formula & space group & system & theory & remark & result & experiment \\
\hline
Cr2CdSe4 spinel & - & - & LDA & - & largest local magnetic moment (spin contribution) 2.787 μ_B & - \\
Al2InYSc2N6 & #1 & neutral antisite In on the Sc sublattice (In_Sc) (site 1 of 2), 36-atom cell & GGA-PBE & - & calculated widest gap in the density of states around EF 2.354 eV; calculated gap between the highest occupied and lowest unoccupied levels 2.354 eV & - \\
Sr8H8Br7Cl & #12 & middle pair & HSE06@PBE & - & calculated widest gap in the density of states around EF 4.847 eV; calculated gap between the highest occupied and lowest unoccupied levels 4.847 eV & - \\
ordered Ga0.5Al0.5N & #156 & (11-20) face, 7.9 Å film & GGA-PBEsol & - & surface energy 2.14 J/m² & - \\
Li4OI2 & #139 & two-dimensional structure, 1 layer & PBEsol+D3(BJ) & - & electron affinity χ 1.53 eV & - \\
Nb2O5 & #55 & substitutional N impurity at the O site (N_O) (site 3 of 3), 1 in 20 & GGA-PBEsol & - & unit-cell parameter a 5.796 angstrom; b-axis lattice constant 12.19 angstrom; lattice constant c 3.605 angstrom; mean distance between the dopant and its 2 nearest neighbours 1.955 angstrom; relative change in mean atomic volume 5.758 % & - \\
LuScGe2O7 & C2 & - & GGA-PBE & - & average distance between Ge and its 4 nearest neighbours 1.772 angstrom & - \\
face-centered cubic Cu & - & (110) face, 14.2 Å film & PBE+D3 & - & work function 4.34 eV & work function 4.5 eV (single crystal, (110) face, angle-resolved photoemission) \\
BiCe2O2 & #139 & - & GGA-PBEsol & doubtful & electronic DOS in a window of about ±0.2 eV centered on the Fermi energy 1.997 states/eV per atom & - \\
Al2CuCo & #123 & - & GGA-PBEsol & - & volume 12.1 Å^3/atom & - \\
Al3Co6TaNi2 & #25 & - & EAM (force field) & - & bulk modulus 133 GPa & - \\
Ta & Im-3m & - & GGA-PBEsol & - & electronic DOS in a window of about ±0.4 eV centered on the Fermi energy 1.278 states/eV per atom & - \\
PbLa2S4 & #122 & - & GGA-PBEsol & - & unit-cell parameter a 8.685 angstrom; lattice constant c 8.643 angstrom & - \\
VScSiGe & #26 & - & PET-OMAD-S (machine-learned potential) & without LO-TO splitting & highest-frequency Γ mode without LO–TO splitting 425 1/cm & - \\
RuMo & #187 & neutral antisite Mo on the Ru sublattice (Mo_Ru), under +1.2% of biaxial strain in the (0001) plane, 36-atom cell & GGA-PBEsol & - & electronic DOS in a window of about ±0.4 eV centered on the Fermi energy 1.007 states/eV per atom & - \\
alpha-Nb2C & #62 & - & GGA-PBEsol & - & unit-cell parameter a 10.86 angstrom; b-axis lattice constant 3.071 angstrom; lattice constant c 4.946 angstrom & - \\
Cu4KSe3 & #123 & neutral vacant K site (Va_K), 32-atom cell & r²SCAN & - & average nearest-neighbor outward relaxation at the defect site 0.011 angstrom; largest atomic shift in the host crystal 0.030 angstrom & - \\
Hg2Zn2S3Se & P3m1 & neutral S vacancy (next to 1 Hg and 3 Zn), 32-atom cell, from the pure elements & GGA-PBEsol & - & formation energy 2.16 eV & - \\
Sn2Si2CGe3 & #25 & substitutional Ga impurity at the Sn site (Ga_Sn) (next to 2 C), 25% Ga & LDA & - & electronic DOS in a window of about ±0.4 eV centered on the Fermi energy 0.170 states/eV per atom & - \\
Mg & #225 & Ga on a lattice site (Ga_Mg), 1 in 27 & r²SCAN & - & electronic DOS in a window of about ±0.4 eV centered on the Fermi energy 0.407 states/eV per atom & - \\
trirutile Fe2TeO6 & - & - & r²SCAN & not the ground state & net spin moment 0.99 μB/atom & - \\
MoW2S3Se3 & #8 & - & PBE+D3(BJ) & doubtful & electron effective mass 0.55 m0 & - \\
Li2NbBiO6 & R3 & neutral Li vacancy (site 2 of 2), 40-atom cell & GGA-PBEsol & - & average nearest-neighbor outward relaxation at the defect site 0.110 angstrom; largest atomic shift in the host crystal 0.216 angstrom & - \\
KCuF3 & Pm-3m & Au substituting for Cu, 14.3% Au & GGA-PBEsol & - & unit-cell parameter a 4.052 angstrom; mean distance between the dopant and its 6 nearest neighbours 2.185 angstrom; relative change in mean atomic volume 4.374 % & - \\
ordered Hf0.5Zr0.5N & #123 & (110) face, 6.8 Å film & MACE-MPA-0 (machine-learned potential) & - & surface energy 1.43 J/m² & - \\
LiMg7 & P-6m2 & under +0.5% of biaxial strain in the (0001) plane & LDA & - & electronic DOS in a window of about ±0.4 eV centered on the Fermi energy 0.396 states/eV per atom & - \\
Pb2TiBeCa & #129 & (100) face, 4.5 Å film & r²SCAN & doubtful: it includes the strain energy of another functional's geometry & surface energy 0.75 J/m² & - \\
ordered Sn0.25Si0.25Ge0.5 & #156 & - & GGA-PBEsol & - & DOS at the Fermi level 0.055 states/eV per atom & - \\
HfMoCN & P3m1 & (11-20) surface, 5.9 Å film & GGA-PBEsol & - & surface energy 2.88 J/m² & - \\
TlCu2Te2 & #139 & neutral vacant Tl site (Va_Tl), 25-atom cell & rSCAN & - & electronic DOS in a window of about ±0.4 eV centered on the Fermi energy 0.366 states/eV per atom & - \\
O3-type CrNaS2 & #166 & - & r²SCAN & - & net spin moment 0.75 μB/atom & - \\
1T-PdTe2 & - & neutral interstitial H (H_i), 27-atom cell & GGA-PBEsol & - & electronic DOS in a window of about ±0.4 eV centered on the Fermi energy 0.440 states/eV per atom & - \\